First-principles data

hcp V [P63/mmc] by MACE-MPA-0 (machine-learned potential) (remark: without LO-TO splitting) => highest Γ-point phonon frequency 281 cm^-1